Zr2NiZnGe2(010) surface in Immm, 3.8 Å thick layer / SevenNet-l3i5 (machine-learned potential) / surface energy per unit area 1.5 J/m2